Simulation summary

| crystal | case | functional | remark | isotropic ⁹¹Zr hyperfine coupling a [MHz] |
|---|---|---|---|---|
| monoclinic ZrO2 | defect pair of a H interstitial defect and Y replacing Zr, charge +1, spin 1/2, about C1 symmetry, nucleus: Zr with 7 O at 2.08 to 2.19 Å, 2.08 Å from the atom with the most spin | r2SCAN on HSE06 geometries | a lower, rearranged state exists; the isotropic part is numerically unsure by about 3 MHz; the isotropic part lacks core polarization; in a test radical the isotropic part was over 25% off the all-electron value | 11.5 |